Computed values

Formula	System	Functional	Remark	Result
elementary step NH3* → NH2* + H* on PF3-covered Rh(111) with 3.0 preadsorbed PF3 per nm²	1.01 nm² cell	r²SCAN+rVV10//rev-vdW-DF2	not checked against measurements; the slab's lower magnetic state isn't used	reaction energy at infinite separation of the adsorbed species 0.13 eV
diamond(111) with H covering the rest of the surface	reaction SiH3* → SiH2* + H* (decomposition of an adsorbed fragment; the group's H moves to a surface C atom that is two bonds from its site) at two neighbouring top atoms (C-SiH3 and bare C), 0.88 nm² cell	r²SCAN+rVV10	not checked against measurements	ΔE_rxn -0.40 eV
a-Hf2Si2O5N2	reaction Si-N + H2 → Si-H + H-N of one molecule with one Si-N bond, at one 1.74 Å bond picked as typical, with the attacked Si bonded to 1 O and 3 N, and the leaving N to 2 Si and 1 Hf at angles of 91° and 138° to the bond	r²SCAN+rVV10	this method missed its lab check on reaction energies; a learned potential made the glass; the search is unsure in glasses with a metal; the attacked bond doesn't fully break	ΔrE relative to the infinitely separated molecule and glass, negative if exoergic 1.14 eV
reaction Hf(N(CH3)2)2(NH3)(Cp)* → Hf(N(CH3)2)2(NH2)(Cp)* + H* on Hf/N-terminated HfN(100)	-	RPBE//rev-vdW-DF2	this method puts whole depositions too far uphill	reaction energy at infinite separation of the adsorbed species -1.78 eV
(2×1)-reconstructed Ge(100) carrying one F on every dimer atom	etch step (*Ge)2GeF2 + F(g) → (*Ge)GeF3 + *Ge• (F• breaking the Ge-Ge back bond; once the site has reacted with 1 F2), 1.28 nm² cell	rev-vdW-DF2//r²SCAN+rVV10	not checked against measurements; its electronic state is in doubt	energy of the product relative to the separated reactants -3.38 eV
GaN(0001) with F at three quarters of a monolayer relative to the top Ga layer	ligand transfer F* + Hacac → acac* + HF, which hands acac to a top Ga atom (originally bonded to 3 N and 3 F), 1.40 nm² cell	r²SCAN+rVV10	not checked against measurements; other bonds change too; the polar slab has an unscreened field	ΔE from the most strongly bound state found to the isolated products 1.56 eV
*HCOOH → *COOH + *H on Mo(110) predosed with iodine to 5.3 atoms nm⁻²	1.12 nm² cell	RPBE//rev-vdW-DF2	not checked against measurements	reaction energy at infinite separation of the adsorbed species -0.69 eV
TiSi2(131) surface step SiHI3(ad) → SiHI2(ad) + I(ad) (Strukturbericht C54, Si/Ti-terminated, cell edges a < b < c)	-	r²SCAN+rVV10//rev-vdW-DF2	not checked against measurements	reaction energy at infinite separation of the adsorbed species -1.13 eV
dissociation of adsorbed AlHI into AlH* and I* on Al-terminated Ni2Al3(10-11)	-	r²SCAN+rVV10//rev-vdW-DF2	this method puts whole depositions too far uphill	reaction energy at infinite separation of the adsorbed species -0.51 eV
amorphous Si3N4 with 4.3 NH2 and 4.3 NH per nm²	etch step (*N)2(*NH)Si(NH2) + HF(g) + HF(g) → (*N)2SiF(NH2)···*NH2 + HF(g) (HF adding across the Si-N back bond (to *NH), with a second HF as the proton's relay), at the Si that starts bonded to N at 1.71, N at 1.71, N at 1.81 and N at 1.85 Å, 1.16 nm² cell	RPBE//r²SCAN+rVV10	not checked against measurements; its edge-sharing tetrahedra may be unusually reactive; one patch of a glass that a learned potential made; one site of one small amorphous model; other bonds change too; the surface is metastable, as it has a lower form	E(separated products) − E(separated reactants) -2.54 eV; reaction energy before product desorption (relative to isolated reactants) -2.71 eV; E_des of the gaseous product 0.17 eV
the reaction SiFCH3* → CH3* + SiF* on Si-terminated Mo5Si3(110)	-	RPBE//rev-vdW-DF2	not checked against measurements	reaction energy at infinite separation of the adsorbed species 0.52 eV
the reaction CH3C(C)NCCHN* → CH3C(C)NC* + HCN* on Al/Co-terminated CoAl(110) precovered with 14.3 Al per nm²	0.91 nm² cell	RPBE//rev-vdW-DF2	not checked against measurements; an adsorbed state may be short-lived	reaction energy at infinite separation of the adsorbed species 0.62 eV
reaction HCOOH* → CHOH* + O* on Ru(10-15) precovered with 2.2 TMM per nm²	1.35 nm² cell, tmm: trimethylenemethane	rev-vdW-DF2	not checked against measurements; the layer rearranges into a lower form than its reference; an adsorbed state may be short-lived; the layer has a lower arrangement that the search missed; the search may have missed a lower arrangement of the layer	reaction energy at infinite separation of the adsorbed species -0.67 eV
the reaction Al(iPr-amd)(C2H5)2* → Al(C2H5)2* + iPr-amd* on Al-terminated NiAl(100)	iPr-amd: N,N'-diisopropylacetamidinate	RPBE//rev-vdW-DF2	this method puts whole depositions too far uphill; a bond is so stretched that an adsorbate may be little more than its pieces	reaction energy at infinite separation of the adsorbed species -1.50 eV
elementary step *SiCl3I → *SiCl3 + *I on the Ni/Si-terminated (010) facet of NiSi in the cell setting with b < a < c	-	rev-vdW-DF2	not checked against measurements	reaction energy at infinite separation of the adsorbed species -1.42 eV
the reaction SiBrN(CH3)2* → SiN(CH3)2* + Br* on Mo/Si-terminated tetragonal MoSi2(110)	-	r²SCAN+rVV10//rev-vdW-DF2	not checked against measurements	reaction energy at infinite separation of the adsorbed species -0.04 eV
a-InGaZnO4	reaction In-O + HF → In-F + H-O of one molecule with one In-O bond, at one 2.13 Å bond picked as typical, with the attacked In bonded to 6 O, and the leaving O to 1 Ga and 2 In at angles of 98° and 136° to the bond	PBE0-D3(BJ) on r²SCAN+rVV10 geometries	the same calculation in r2SCAN+rVV10 missed its lab check on reaction energies; a learned potential made the glass; other bonds change too; the search is unsure in glasses with a metal; the molecule falls apart with no barrier; the attacked bond doesn't fully break	ΔrE relative to the infinitely separated molecule and glass, negative if exoergic -0.58 eV
the reaction cyclo[C(CH3)CH2CH2CHCH]* → MeCpH* + H* on Si-terminated ZrSi2(021) (axes c < a < b)	MeCpH: 1-methylcyclopentadiene	r²SCAN+rVV10//rev-vdW-DF2	not checked against measurements	reaction energy at infinite separation of the adsorbed species -0.23 eV
RuAl(110) surface carrying 1.0 Cl atoms per nm² on its terrace	etch step *RuCl2 + *Cl → RuCl3(g) (the Ru is an adatom, and takes Cl from the terrace), 1.00 nm² cell	r²SCAN+rVV10	not checked against measurements; r2SCAN+rVV10's magnetism here may be an artefact	reaction energy, final state the adsorbed product in its most stable form found 0.43 eV
elementary step CF3CO* + * → CCF3* + O* on Ir(100)	-	RPBE//rev-vdW-DF2	not checked against measurements	reaction energy at infinite separation of the adsorbed species -0.25 eV
Al(acac)(CH3)2(ads) → Al(CH3)2(ads) + acac(ads) on Ni(111)	acac: acetylacetonate	r²SCAN+rVV10//rev-vdW-DF2	this method puts whole depositions too far uphill; a pose with a barely broken bond is lower	reaction energy at infinite separation of the adsorbed species 0.79 eV
C–SiI bond scission in cyclo[C(CH3)(SiI)CHCHCHCH]* giving (MeCp)* + SiI* on Si-terminated HfSi(210) (lattice axes b < c < a)	-	rev-vdW-DF2	not checked against measurements	reaction energy at infinite separation of the adsorbed species -0.44 eV
elementary step Cu(CH3CH(CH2)CH3)* → Cu* + CH3CH(CH2)CH3* on θ-CuAl2(101) with Al/Cu termination	-	rev-vdW-DF2	this method puts whole depositions too far uphill; a bond is so stretched that an adsorbate may be little more than its pieces	reaction energy at infinite separation of the adsorbed species -0.25 eV
wurtzite ZnO(0001), fluorinated, bridging F at 5.6 nm⁻²	etch step *ZnF + HCl(g) → *ZnF-Cl + H (on 1 F), where Cl is shared with Zn (HCl splitting its H-Cl bond), at a site with one Zn that starts bonded to O at 1.93, O at 1.93, O at 1.94 and F at 2.07 Å, 1.08 nm² cell	RPBE//r²SCAN+rVV10	not checked against measurements; the polar slab has an unscreened field	energy change on forming the product from the separated reactants -0.53 eV
dimerized Si(100)-(2×1) with one NH2 at the same end of every dimer in the row and one H at the opposite end	etch step (*Si)2(*SiH)Si(NH2) + HCl(g) → (*Si)2SiCl(NH2) + *SiH2 (HCl breaking the Si-Si dimer bond), 1.18 nm² cell	r²SCAN+rVV10	not checked against measurements	energy change on forming the product from the separated reactants -1.10 eV
amorphous Al2SiO5	reaction Al-O + HCl → Al-Cl + H-O of one molecule with one Al-O bond, at one 1.7 Å bond picked for a low transition state and for a low product, with the attacked Al bonded to 4 O, and the leaving O to 2 Al at an angle of 126° to the bond	PBE0-D3(BJ) on r²SCAN+rVV10 geometries	the same calculation in r2SCAN+rVV10 missed its lab check on reaction energies; a learned potential made the glass; other bonds change too; the search is unsure in glasses with a metal; the molecule falls apart with no barrier; the attacked bond doesn't fully break	ΔrE relative to the infinitely separated molecule and glass, negative if exoergic -1.20 eV
amorphous Si4O5N2	reaction Si-N + HCl → Si-Cl + H-N of one molecule with one Si-N bond, at one 1.73 Å bond picked as typical, with the attacked Si bonded to 2 O and 2 N, and the leaving N to 3 Si at angles of 123° and 125° to the bond	PBE0-D3(BJ) on r²SCAN+rVV10 geometries	the same calculation in r2SCAN+rVV10 missed its lab check on reaction energies; a learned potential made the glass; the attacked bond doesn't fully break	ΔrE relative to the infinitely separated molecule and glass, negative if exoergic 0.33 eV
surface dissociation step HCHO* + * → CH2* + O* on Co/Si-terminated CoSi2(110)	-	rev-vdW-DF2	not checked against measurements	reaction energy at infinite separation of the adsorbed species -1.32 eV
sp²-bonded amorphous BN	reaction B-N + HCl → B-Cl + H-N of one molecule with one B-N bond, at one 1.45 Å bond picked for a low transition state, with the attacked B bonded to 3 N, and the leaving N to 3 B at angles of 112° and 115° to the bond	r²SCAN+rVV10	this method missed its lab check on reaction energies; the glass is a bond-switching model; the molecule falls apart with next to no barrier; the attacked bond doesn't fully break	ΔrE relative to the infinitely separated molecule and glass, negative if exoergic -1.03 eV
C2H5 loss from surface-bound Zn(C2H5)(acac), Zn(C2H5)(acac)* -> Zn(acac)* + C2H5*, on Co(0001)	acac: acetylacetonate	rev-vdW-DF2	this method puts whole depositions too far uphill; a bond is so stretched that an adsorbate may be little more than its pieces	reaction energy at infinite separation of the adsorbed species -0.35 eV
surface reaction Ta(CH3O)5(NH3)(a) → Ta(CH3O)5(NH2)(a) + H(a) on the N termination of ε-TaN(10-11)	-	RPBE//rev-vdW-DF2	this method puts whole depositions too far uphill	reaction energy at infinite separation of the adsorbed species -0.17 eV
amorphous SiO2 with 4.1 OH per nm²	reaction O-H* + O-Mg(EtCp)* → (O)2Mg* + EtCpH (later ligand exchange; following O-H* + Mg(EtCp)2 → O-Mg(EtCp)* + EtCpH; the grafted Mg is bonded to one O and one OH of the surface), 1.45 nm² cell	rev-vdW-DF2//r²SCAN+rVV10	not checked against measurements; one patch of a glass that a learned potential made	ΔE_rxn (to separated products) 1.96 eV; reaction energy to the separated products, at the best site found 1.52 eV; energy of reaction to the adsorbed products, without desorption 0.06 eV; energy of desorption of the volatile reaction product 1.91 eV